{"compound": "NaOsO3", "space_group": "Pnma", "method": "DFT-PBEsol", "lowest optical phonon at the zone centre (negative if imaginary) [cm⁻¹]": 77.75}
{"compound": "TiTaW2", "space_group": "F-43m", "method": "EAM (force field)", "lowest optical phonon at the zone centre (negative if imaginary) [cm⁻¹]": 153.3}